## c-indium sesquioxide, nearest-neighbor F_O–V_In pair, In site, CN = 6 (O), d_avg = 2.19 Å, M = 2 μB (q = +2), 1 μB (q = +1)
r²SCAN results
remark: the same atoms are lower as another defect; one charge would lose its carrier to a band; from an extrapolated curve; such values missed their lab check
relaxation energy (charge +2, from the geometry of charge +1): 0.43 eV
Huang Rhys factor (charge +2, from the geometry of charge +1): 12

## w-aluminium nitride, nearest-neighbor Si_Al–V_N pair, spin-polarized, total moment 0 μB at charge state +2 and 1 μB at charge state +1
DD-r2SCAN results
remark: the pair isn't bound at some charges; such values missed their lab check
relaxation energy (charge +2, from the geometry of charge +1): 0.93 eV
Huang Rhys factor (charge +2, from the geometry of charge +1): 22
effective phonon energy (charge +2, along the +2/+1 configuration coordinate): 36 meV
relaxation energy (charge +1, from the geometry of charge +2): 0.99 eV
Huang Rhys factor (charge +1, from the geometry of charge +2): 21
effective phonon energy (charge +1, along the +2/+1 configuration coordinate): 41 meV

## α-gallium(III) nitride, nearest-neighbor P_N–H_i pair, total spin moment of 1 μB in the 0 charge state and 0 μB in the -1 charge state, with a metastable structure in the 0 charge state
HISS results
remark: one charge is never the lowest (negative U); such values missed their lab check
relaxation energy (charge 0, from the geometry of charge -1): 0.76 eV
Huang Rhys factor (charge 0, from the geometry of charge -1): 18
effective phonon energy (charge 0, along the 0/-1 configuration coordinate): 39 meV
relaxation energy (charge -1, from the geometry of charge 0): 1.15 eV
Huang Rhys factor (charge -1, from the geometry of charge 0): 22
effective phonon energy (charge -1, along the 0/-1 configuration coordinate): 49 meV

## tetragonal rutile stannic oxide, S_O defect, spin-polarized, total moment 1 μB at charge state +5 and 0 μB at charge state +4
HISS results
remark: one charge is never the lowest (negative U); the same atoms are lower as another defect; it has rearranged away from the named sites; an unsure charge correction; such values missed their lab check
relaxation energy (charge +5, from the geometry of charge +4): 1.49 eV
Huang Rhys factor (charge +5, from the geometry of charge +4): 74
effective phonon energy (charge +5, along the +5/+4 configuration coordinate): 17 meV
relaxation energy (charge +4, from the geometry of charge +5): 1.86 eV
Huang Rhys factor (charge +4, from the geometry of charge +5): 81
effective phonon energy (charge +4, along the +5/+4 configuration coordinate): 20 meV

## anatase (titania), N_O defect, total spin moment of 2 μB in the +3 charge state and 1 μB in the +2 charge state, with a metastable structure in the +2 charge state
DD-r2SCAN results
remark: one charge is never the lowest (negative U); such values missed their lab check
relaxation energy (charge +3, from the geometry of charge +2): 1.40 eV
relaxation energy (charge +2, from the geometry of charge +3): 1.47 eV

## zinc blende carborundum, F_C defect, spin-polarized, total moment 0 μB at charge state +3 and 1 μB at charge state +2
HSE06 results
remark: such values missed their lab check
relaxation energy (charge +3, from the geometry of charge +2): 0.18 eV
Huang Rhys factor (charge +3, from the geometry of charge +2): 2.5
effective phonon energy (charge +3, along the +3/+2 configuration coordinate): 56 meV
relaxation energy (charge +2, from the geometry of charge +3): 0.16 eV
Huang Rhys factor (charge +2, from the geometry of charge +3): 2.3
effective phonon energy (charge +2, along the +3/+2 configuration coordinate): 53 meV

## diamond cubic elemental silicon, nearest-neighbor Se_Si–Sn_Si pair, spin-polarized, total moment 0 μB at charge state +2 and 1 μB at charge state +1
DD-r2SCAN results
remark: such values missed their lab check
relaxation energy (charge +2, from the geometry of charge +1): 0.04 eV
Huang Rhys factor (charge +2, from the geometry of charge +1): 1.8
effective phonon energy (charge +2, along the +2/+1 configuration coordinate): 22 meV
relaxation energy (charge +1, from the geometry of charge +2): 0.04 eV
Huang Rhys factor (charge +1, from the geometry of charge +2): 1.7
effective phonon energy (charge +1, along the +2/+1 configuration coordinate): 21 meV

## monoclinic hafnium dioxide, nearest-neighbor Ti_Hf–V_O pair, O site, CN = 3 (Hf), d_avg = 2.08 Å, M = 0 μB (q = +2), 1 μB (q = +1)
r²SCAN results
remark: such values missed their lab check
relaxation energy (charge +2, from the geometry of charge +1): 0.92 eV
Huang Rhys factor (charge +2, from the geometry of charge +1): 19
effective phonon energy (charge +2, along the +2/+1 configuration coordinate): 40 meV
relaxation energy (charge +1, from the geometry of charge +2): 0.91 eV
Huang Rhys factor (charge +1, from the geometry of charge +2): 20
effective phonon energy (charge +1, along the +2/+1 configuration coordinate): 38 meV

## wurtzite beryllia (#186), B_Be defect, spin-polarized, total moment 1 μB at charge state 0 and 0 μB at charge state -1
HSE06 results
remark: one charge is never the lowest (negative U); such values missed their lab check
relaxation energy (charge 0, from the geometry of charge -1): 2.52 eV
Huang Rhys factor (charge 0, from the geometry of charge -1): 28
effective phonon energy (charge 0, along the 0/-1 configuration coordinate): 85 meV
relaxation energy (charge -1, from the geometry of charge 0): 2.48 eV
Huang Rhys factor (charge -1, from the geometry of charge 0): 24
effective phonon energy (charge -1, along the 0/-1 configuration coordinate): 99 meV

## β-gallia, nearest-neighbor V_Ga–H_i pair, Ga site, CN = 4 (O), d_avg = 1.84 Å, M = 1 μB (q = -1), 0 μB (q = -2), metastable at q = -1
r²SCAN results
remark: from an extrapolated curve; such values missed their lab check
relaxation energy (charge -1, from the geometry of charge -2): 0.61 eV
Huang Rhys factor (charge -1, from the geometry of charge -2): 14

## zinc blende boron nitride, N_i defect, spin-polarized, total moment 1 μB at charge state 0 and 0 μB at charge state -1
HISS results
remark: such values missed their lab check
relaxation energy (charge 0, from the geometry of charge -1): 0.66 eV
Huang Rhys factor (charge 0, from the geometry of charge -1): 5.5
effective phonon energy (charge 0, along the 0/-1 configuration coordinate): 111 meV
relaxation energy (charge -1, from the geometry of charge 0): 0.78 eV
Huang Rhys factor (charge -1, from the geometry of charge 0): 6.5
effective phonon energy (charge -1, along the 0/-1 configuration coordinate): 113 meV

## wurtzite zinc(II) oxide (#186), Sb_Zn defect, total spin moment of 0 μB in the +3 charge state and 1 μB in the +2 charge state, with a metastable structure in the +2 charge state
HISS results
remark: one charge is never the lowest (negative U); such values missed their lab check
relaxation energy (charge +3, from the geometry of charge +2): 1.27 eV
Huang Rhys factor (charge +3, from the geometry of charge +2): 21
effective phonon energy (charge +3, along the +3/+2 configuration coordinate): 58 meV
effective phonon energy (charge +2, along the +3/+2 configuration coordinate): 43 meV
emission width at 0 K (hole capture at charge +2): 0.64 eV

## hexagonal lanthanum(III) oxide, Ge_La defect, spin-polarized, total moment 0 μB at charge state +1 and 1 μB at charge state 0
HSE06 results
remark: one charge is never the lowest (negative U); from an extrapolated curve; such values missed their lab check
relaxation energy (charge 0, from the geometry of charge +1): 1.59 eV
Huang Rhys factor (charge 0, from the geometry of charge +1): 47

## zinc blende GeSi, nearest-neighbor Sb_Si–V_Si pair, chemically ordered alloy, total spin moment of 0 μ_B in the +1 charge state and 1 μ_B in the 0 charge state
r²SCAN results
remark: the same atoms are lower as another defect; the spin is unsure; such values missed their lab check
relaxation energy (charge +1, from the geometry of charge 0): 0.05 eV
Huang Rhys factor (charge +1, from the geometry of charge 0): 4.7
effective phonon energy (charge +1, along the +1/0 configuration coordinate): 12 meV
relaxation energy (charge 0, from the geometry of charge +1): 0.03 eV
Huang Rhys factor (charge 0, from the geometry of charge +1): 2.4
effective phonon energy (charge 0, along the +1/0 configuration coordinate): 13 meV

## alpha-aluminium oxide (#167), W_i defect, total spin moment of 0 μB in the +6 charge state and 1 μB in the +5 charge state, with a metastable structure in the +5 charge state
HSE06 results
remark: the same atoms are lower as another defect; one charge is never the lowest (negative U); an unsure charge correction; such values missed their lab check
relaxation energy (charge +6, from the geometry of charge +5): 1.14 eV
Huang Rhys factor (charge +6, from the geometry of charge +5): 14
effective phonon energy (charge +6, along the +6/+5 configuration coordinate): 74 meV
relaxation energy (charge +5, from the geometry of charge +6): 1.17 eV
Huang Rhys factor (charge +5, from the geometry of charge +6): 14
effective phonon energy (charge +5, along the +6/+5 configuration coordinate): 74 meV

## cubic yttrium(III) oxide, Cl_O defect, spin-polarized, total moment 0 μB at charge state +1 and 1 μB at charge state 0
HSE06 results
remark: such values missed their lab check
relaxation energy (charge +1, from the geometry of charge 0): 1.31 eV
Huang Rhys factor (charge +1, from the geometry of charge 0): 35
effective phonon energy (charge +1, along the +1/0 configuration coordinate): 33 meV
effective phonon energy (charge 0, along the +1/0 configuration coordinate): 34 meV